Calculated properties

At the HSE06 level, a Ge dangling bond (backed by two Si and one Ge) with added SH near the interface of SiO2 on relaxed Si0.25Ge0.75(001) (1.4 Å into the Si0.25Ge0.75 from interface 1) (remark: one site in one model; shallow levels aren't counted; a lower structure may be missing; its depth differs with its charge) shows a stable charge across the gap of Si0.25Ge0.75 of 0.00 e.